Simulation summary

Calculations on one V atom on free-standing monolayer 1H-WSe2 with O in place of one Se of the upper face (at its deepest site) with r²SCAN+rVV10 (remark: a lower state that displaces an atom of the sheet isn't counted) yield a shortest V-Se distance of 2.55 Å.